r²SCAN+rVV10 run on Pt_4 on clean TiC(100), lowest-energy structure lying parallel to the surface finished: shortest Pt-Pt distance within the cluster = 2.66 Å, shortest distance to a surface C atom = 1.94 Å, net Bader charge on the cluster = -1.31 e, net Hirshfeld spin moment on the cluster = 0.0 μB, adhesion energy against the free cluster frozen in this shape (positive if bound) = 14.40 eV
DFT (PBEsol) run on a 2-atom Pt cluster on bare RuO2(110), lowest heaped or upright form (remark: includes a change of the slab's own moment; the slab's magnetism may be an artefact; the heaped form may be barely stable, or a saddle) finished: shortest Pt-Pt distance within the cluster = 2.31 Å, shortest distance to a surface O atom = 2.05 Å, net Bader charge on the cluster = 0.06 e, net Hirshfeld spin moment on the cluster = 1.0 μB, adhesion energy against the free cluster frozen in this shape (positive if bound) = 2.75 eV
r²SCAN+rVV10 run on Pt_n (n = 2) on bare rutile-phase TiO2(110), most stable structure that is 3D or stands on the surface (remark: the heaped form may be barely stable, or a saddle; depends on the slab's thickness) finished: shortest Pt-Pt distance within the cluster = 2.37 Å, shortest distance to a surface O atom = 2.15 Å, net Bader charge on the cluster = 0.08 e, net Hirshfeld spin moment on the cluster = 1.9 μB, adhesion energy against the free cluster frozen in this shape (positive if bound) = 1.82 eV